Computed values

Compound, Symmetry, Case, Theory, DOS near E_F (about ±0.2 eV) [states/eV per atom]
NbPdSi, Pnma, "(110) surface, 9.7 Å film", HISS, 0.439